| Compound | Space group | Functional | Softest optical mode frequency at q = 0 (negative if unstable) [cm^-1] |
|---|---|---|---|
| hexagonal Zr2VC | P63/mmc | GGA-PBEsol | 39.43 |
| monoclinic CoCu7 | P21/m | MEAM (force field) | 42.48 |
| BaPt4In6 | I-42m | GGA-PBEsol | 50.05 |
| monoclinic MgAg5Ga6 | C2/m | GGA-PBEsol | 54.01 |